DFT results

## PaC2 [I4/mmm]
DFT (r2SCAN) results
reflectance dip wavelength: 400 nm
minimum reflectance of the dip: 27 %

## Hf3Co2Au [P4/mmm]
DFT (r2SCAN) results
plasma energy: 3.56 eV
square root of the mean-square Fermi velocity: 3.63 ×10⁵ m/s
product of electrical resistivity ρ and carrier mean free path λ: 15.5 ×10⁻¹⁶ Ω m²
ω_p,min: 1.27 eV
maximum plasma frequency: 4.27 eV
best-axis ρλ: 11.0 ×10⁻¹⁶ Ω m²

## KS2F9 [P-1]
r²SCAN+rVV10 results
distance to the convex hull: 41 meV per atom
cohesive energy per atom: 3.24 eV/atom
density: 2.69 g/cc

## Ba4GeI4 [C2/m]
r²SCAN+rVV10 results
minimum barium–germanium bond distance d_min: 3.20 Å
minimum barium–iodine bond distance d_min: 3.50 Å

## PuCm2O6 [P-3m1]
r²SCAN+U results
Im ε_inter at ħω = 0.5 eV: 1.7
Im ε_inter at ħω = 0.75 eV: 2.9
Im ε_inter at ħω = 1 eV: 1.9
Im ε_inter at ħω = 1.25 eV: 2.8
Im ε_inter at ħω = 1.5 eV: 6.2
Im ε_inter at ħω = 2 eV: 4.5

## Gd2O2(SO4) [C2/c]
DFT (r2SCAN) results
Curie–Weiss θ: -20 K
experiment: Gd2O2(SO4) (phase not stated): Curie-Weiss temperature -5 K (powder, magnetic susceptibility)

## AgC2S2O6F6 [P-1]
r²SCAN+rVV10 results
S NQCC (absolute value): 2.50 MHz
highest S NQR frequency: 1.42 MHz

## PuNi3-type GdFe3
DFT (r2SCAN) results
free-carrier plasma energy without interband screening: 2.73 eV
minimum Drude plasma frequency over polarization directions: 2.41 eV
lowest-energy plasmon: 8.61 eV
localized surface plasmon resonance quality factor −ε_1/ε_2 at 633 nm: 0.04
opaque-surface solar absorptance α_sol: 43 %
light transmittance τ_v of a 10 nm layer: 22 %

## Tl2ThTeO6 [Fm-3m]
hybrid DFT (HSE06) results
calculated electronic band gap: 3.39 eV

## Ba8IrAg2 [C2/m]
r²SCAN+rVV10 results
ρ × λ (worst axis): 77.2 ×10⁻¹⁶ Ω m²
spin polarisation of the current: 3 %

## NaTl3Ce2S6 [C2/m]
r²SCAN+rVV10 results
distance to the convex hull: 12 meV per atom
cohesive energy per atom: 4.34 eV/atom
density: 5.80 g/cc
formation enthalpy with spin-orbit coupling: -1.358 eV/atom

## Na2InVBr6 [P1]
r²SCAN+U+rVV10 results
separation of the two highest valence bands in the VBM spin channel: 0.04 eV

## SiH3F [P2_1/c]
r²SCAN+rVV10 results
average volume of silicon atoms by Bader partitioning: 5.2 Å^3
average volume of hydrogen atoms by Bader partitioning: 13.2 Å^3
average volume of fluorine atoms by Bader partitioning: 16.5 Å^3

## ScZnSn [P6_3/mmc]
DFT (r2SCAN) results
shear modulus G: 44.9 GPa
Young's modulus (Y): 112 GPa
transverse contraction ratio: 0.25
density: 6.16 g/cc
bulk modulus (K): 68.9 GPa
universal anisotropy index A^U: 0.69

## LaPtSn3 [P21/m]
DFT (r2SCAN) results
mean atomic volume: 25.6 A^3/atom

## Cs2RbAg3Bi2 [R-3m]
r²SCAN+rVV10 results
electron DOS effective mass: 0.47 mₑ
conduction-band effective DOS at 300 K: 8e+18 cm⁻³
energy separation between the two lowest conduction bands: 0.46 eV
effective mass of a hole (m*_h): 0.89 mₑ
hole density-of-states effective mass: 3.5 mₑ
hole effective density of states (Nv) at 300 K: 1.7e+20 cm⁻³

## Rb6I5Br [C2/m]
r²SCAN+SOC results
spin-orbit-induced spin splitting in the valence band: 0.00 meV
coefficient α of the SOC-induced valence-band spin splitting: 0.00 eV Å
conduction-electron spin splitting: 0.00 meV
conduction-band spin-splitting coefficient α: 0.00 eV Å

## SrRh2InGe [P4/nmm]
DFT (r2SCAN) results
plasma energy: 4.08 eV
square root of the mean-square Fermi velocity: 5.82 ×10⁵ m/s
product of electrical resistivity ρ and carrier mean free path λ: 18.3 ×10⁻¹⁶ Ω m²
ω_p,min: 4.05 eV
maximum plasma frequency: 4.14 eV
best-axis ρλ: 17.3 ×10⁻¹⁶ Ω m²

## LaMgSi3 [Cmcm]
DFT (r2SCAN) results
reflectance dip wavelength: 480 nm
minimum reflectance of the dip: 45 %

## Ti4MoBi [C2/m]
DFT (r2SCAN) results
single-crystal elastic constant C11: 188 GPa
single-crystal elastic constant C12: 103 GPa
single-crystal elastic constant C13: 90.4 GPa
single-crystal elastic constant C22: 210 GPa
single-crystal elastic constant C23: 89.7 GPa
single-crystal elastic constant C33: 204 GPa

## Y3Pt2Zn9 [Immm]
DFT (r2SCAN) results
plasma energy: 3.65 eV
square root of the mean-square Fermi velocity: 4.62 ×10⁵ m/s
product of electrical resistivity ρ and carrier mean free path λ: 18.7 ×10⁻¹⁶ Ω m²
ω_p,min: 2.69 eV
maximum plasma frequency: 4.74 eV
best-axis ρλ: 11.7 ×10⁻¹⁶ Ω m²

## TlCoZrSe3 [P21/m]
hybrid DFT (HSE06) results
calculated electronic band gap: 1.03 eV

## K2NaCrO4 [I-4]
r²SCAN+U results
average volume of potassium atoms by Bader partitioning: 20.0 Å^3
average volume of sodium atoms by Bader partitioning: 8.9 Å^3
average volume of chromium atoms by Bader partitioning: 7.8 Å^3
average volume of oxygen atoms by Bader partitioning: 18.5 Å^3

## RaGaH5 [P2_1]
r²SCAN shifted to the HSE06 gap results
refractive index in the long-wavelength limit: 1.88
high-frequency dielectric constant: 3.52
n at 589 nm: 1.93
optical birefringence (λ → ∞): 0.009
Δn(589 nm): 0.010
V_d: 25

## Ti2V3Ru [R-3m]
DFT (r2SCAN) results
Im ε_inter at ħω = 0.5 eV: 70
Im ε_inter at ħω = 0.75 eV: 63
Im ε_inter at ħω = 1 eV: 47
Im ε_inter at ħω = 1.25 eV: 48
Im ε_inter at ħω = 1.5 eV: 52
Im ε_inter at ħω = 2 eV: 32

## Cs3Mo2O7Br [P63/mmc]
r²SCAN shifted to the HSE06 gap results
refractive index in the long-wavelength limit: 1.82
high-frequency dielectric constant: 3.33
n at 589 nm: 1.86
optical birefringence (λ → ∞): 0.068
Δn(589 nm): 0.073
V_d: 31

## C11H9Cl2N3O4 [P-1]
r²SCAN+rVV10 results
N 2p orbital occupancy per atom: 3.5
occupied N 2p band center relative to the valence band maximum: -5.73 eV
Cl 3p orbital occupancy per atom: 5.1
occupied Cl 3p band center relative to the valence band maximum: -3.65 eV

## LiAgSnCl6 [P-31c]
DFT (r2SCAN) results
principal EFG component V_zz at the Li site: 0.00 ×10²¹ V/m²
principal EFG component V_zz at the Ag site: -1.43 ×10²¹ V/m²
Ag-site field-gradient asymmetry parameter: 0.00
principal EFG component V_zz at the Sn site: 0.45 ×10²¹ V/m²
Sn-site field-gradient asymmetry parameter: 0.00
principal EFG component V_zz at the Cl site: 17.5 ×10²¹ V/m²

## Tl4PbU3O12 [Im-3m]
DFT (r2SCAN) results
mean atomic volume: 16.9 A^3/atom

## AgGa6Al [P-1]
DFT (r2SCAN) results
free-carrier plasma energy without interband screening: 6.76 eV
minimum Drude plasma frequency over polarization directions: 5.73 eV
lowest-energy plasmon: 13.31 eV
localized surface plasmon resonance quality factor −ε_1/ε_2 at 633 nm: 0.97
opaque-surface solar absorptance α_sol: 19 %
light transmittance τ_v of a 10 nm layer: 11 %

## Sc3MnB7 [Cmcm]
DFT (r2SCAN) results
max. atomic-sphere spin moment m_s: 1.35 μB

## Ra2CaPoO6 [Fm-3m]
DFT (r2SCAN) results
formation enthalpy: -2.33 eV/atom